| formula | symmetry | case | functional | remark | result |
|---|---|---|---|---|---|
| TaAu₃Te₄ | P4̄3m | temperature: 300 | r2SCAN+rVV10 | - | highest principal lattice thermal conductivity (LTC) at 300 K from an r2SCAN phonon BTE calculation 1.82 W/mK; isotope-pure κph at T = 300 K, averaged over directions (BTE, r2SCAN) 1.82 W/mK; four-phonon (4ph) share of scattering among the phonons responsible for heat transport at 300 K from the Peierls–Boltzmann equation in r2SCAN 20.9 %; phonon MFP at 50% of cumulative κL at 300 K from the Boltzmann transport equation with r2SCAN 89.8 nm; r2SCAN phonon thermal conductivity in the a direction at 300 K from Boltzmann transport theory 1.82 W/mK; phonon thermal conductivity along b at 300 K from r²SCAN Boltzmann transport calculations 1.82 W/mK |
| Pt₂SeS | P4̄m2 | - | DFT (r2SCAN) | - | mass density 10.34 g/cm³; energy above the lowest-energy combination of other phases 23 meV atom⁻¹; cohesion energy 4.66 eV per atom |
| Al₃CsSi | Pnma | - | DFT (r2SCAN) | - | volume 29.4 Å3/atom |
| NaLaZr2N4 | R-3m | - | hybrid DFT (HSE06) | - | formation energy per atom -1.37 eV per atom |
| (001) Bi₂CaNa₄ surface | P2₁/m | - | r2SCAN+rVV10 | - | surface energy σ 0.30 J m⁻² |
| Nb₂O₃F₃ | I2₁3 | - | DFT (r2SCAN) | - | total magnetic moment per atom 0.12 μB/atom |
| SrCuAl3 | I4mm | - | DFT (PBEsol) | - | electron-phonon resistivity at 300 K 10.7 μΩ·cm |
| Rb₂WO₆Se | Pnma | - | hybrid DFT (HSE06) | - | calculated band gap Eg 4.64 eV |
| BiAl₂In₃Sb₄ | R3m | - | DFT (r2SCAN) | - | r2SCAN-calculated ε_inf 13.06 |
| Al₂Nb₂ZrHf₃ | Pm | - | DFT (r2SCAN) | - | formation energy per atom -0.24 eV per atom |
| Cd₄Au₃Ag₄ | Immm | - | DFT (r2SCAN) | - | volume 18.3 Å3/atom |
| Ta₂Ca₃N₄ | P3̄m1 | - | DFT (r2SCAN) | - | ratio of the second-largest to the largest principal plasma energy 1; solar absorption efficiency of a flat surface 48 %; visible light transmission (VLT) at 10 nm film thickness 47 %; plasmonic quality factor −ε1/ε2 at 633 nm 0.00; R(633 nm) 44 %; reflectance difference between polarizations at 633 nm 3 points |
| (213̄1) Ga₃In₅Sr₃BaGe₁₅ surface | R3 | - | DFT (r2SCAN) | perhaps lowered by a distortion | surface energy σ 0.72 J m⁻² |
| Cs₂GeCl₄ | Cmcm | - | r2SCAN+rVV10 | - | formation energy per atom -1.80 eV per atom |
| InSbSi₂Te₆ | R3 | temperature: 300 | derived from AMSET without the carriers' screening of phonons (r2SCAN's bands fitted to HSE06's, with spin-orbit coupling), and from the phonons' Boltzmann equation (r2SCAN+rVV10) | - | peak p-type ZT at 600 K with the lattice thermal conductivity scaled from 300 K 0.69 |
| Cu₃Li₄Ge₂C₆ | P3 | - | DFT (r2SCAN) | - | formation energy per atom -0.07 eV per atom |